DFT results

[r2SCAN] MgO (Fm-3m), Rh on Mg's site, charge +1 (remark: such values missed their lab check, which had only other elements; the frozen core may make Mg's shifts 10 to 20% too large): ΔEB(Mg 2p) relative to the perfect crystal (initial state, mean of 9 atoms 3.0 Å from the defect centre) = 0.43 eV, ΔEB(Mg 2p) relative to the perfect crystal (initial state, mean of 2 atoms 4.2 Å from the defect centre) = 0.44 eV